DFT results

Calculations on a substitutional Pb dopant (Pb$_{\mathrm{Sn}}$) in beta-tin (6.25% Pb) with DFT-PBEsol yield a unit-cell edge length a of 5.872 Å, a c-axis lattice parameter of 3.158 Å, an average distance from the dopant site to its 6 nearest neighbors of 3.147 Å and a relative change in mean atomic volume of 1.305 %.